Computed values

Within r2SCAN-L, tetragonal MgInZr8Au2 (space group I4/mmm, tetragonal) (remark: doubtful: it includes the strain energy of another functional's geometry) is found to have a formation energy of -0.27 eV per atom.
Within HSE, trigonal LaPtAsO6 (space group P312, trigonal) is found to have a formation energy of -1.84 eV per atom.
rhombohedral Ba2ScBiO6 (space group R-3, rhombohedral) (+2% biaxial strain in the (0001) plane, other dimensions held) was studied in HSE (remark: doubtful), where its energy relative to the unstrained cell equals 11.71 meV/atom and its mean in-plane stress, positive in tension equals 6.131 GPa.
Within rev-vdW-DF2, rhombohedral GaSiS (space group R-3m, rhombohedral) is found to have a formation energy of -0.46 eV per atom.
Within vdW-DF2, trigonal SrRuTeO6 (space group P312, trigonal) is found to have a volume of 15.2 Å³ per atom.
orthorhombic Pd3S (space group Cmcm, orthorhombic) was studied in BEEF-vdW, where its density of states within about 0.2 eV of the Fermi level equals 0.415 states/eV per atom.
tetragonal Co8B3C (space group P422, tetragonal) was studied in r²SCAN (remark: doubtful), where its formation energy equals -0.02 eV per atom.
tetragonal LiCdPSe4 (space group I-4, tetragonal) was studied in mBJ, where its electron effective mass equals 1.33 electron masses.
Within MACE-MPA-0 (machine-learned potential), monoclinic ordered Zn0.2Cd0.8S0.2Se0.2Te0.6 (space group Cm, monoclinic) (on the lattice of Mg4ZnSSeTe3) is found to have a lowest optical phonon at the zone centre (negative if imaginary) of 30.66 cm⁻¹.
Within r2SCAN+D4, trigonal RbCaSbI6 (space group P312, trigonal) is found to have a theoretical smallest direct gap of 2.770 eV.
Within GGA-PBEsol, rhombohedral PbZn4SeTe4 (space group R3m, rhombohedral) (on the lattice of CdZn4SeTe4) (remark: without LO-TO splitting) is found to have a highest zone-center phonon of 228 cm⁻¹.
Within HISS, tetragonal Rb2CrBr4 (space group I4/mmm, tetragonal) (remark: without LO-TO splitting) is found to have a highest zone-center phonon of 232 cm⁻¹.